Simulation summary

Cu4Ni4Rh (space group I4/mmm), (001) slab, 3.5 Å film; DFT (PBEsol); work function φ 4.98 eV
In2Ti6O (space group P-3m1), (10-10) slab, 5.1 Å film; r2SCAN meta-GGA; work function φ 4.15 eV
Y6CSe5 (space group C2/m), (010) slab, 11.9 Å film; r²SCAN+SOC; work function φ 2.78 eV
BaPt2GeBi (space group P2_1/m), (010) slab, 4.7 Å film; r2SCAN meta-GGA; work function φ 2.78 eV
In4GeS3 (space group I4/mmm), (100) slab, 5.6 Å film; DFT (PBEsol); work function φ 4.53 eV
In2CuNi2 (space group P-3m1), (10-10) slab, 3.6 Å film; HSE06 hybrid DFT; work function φ 3.95 eV
YBa2S3, (010) thin film, about 13 Å thick (on the ordered crystal's own axes); DFT (PBEsol); work function φ 2.58 eV
Ba3Ag4Sn2 (space group C2/m), (110) surface, 8.9 Å film; DFT (PBEsol); work function φ 3.42 eV
Al2CuAg2 (space group Imm2), (010) slab, 7.5 Å film; SCAN+rVV10; work function φ 4.33 eV
Co3Fe2, (0001) thin film, about 8 Å thick ({111} on the underlying cubic axes), with Ni for the outermost Co; PBEsol+SOC; work function φ 4.46 eV
TiWZr2Te8 (space group C2/m), 2D form, 2 layers; HSE06 hybrid DFT; work function φ 4.88 eV
ordered Ta0.75Nb0.25P (space group Imm2), (100) slab, 6.6 Å film; r2SCAN meta-GGA; work function φ 4.41 eV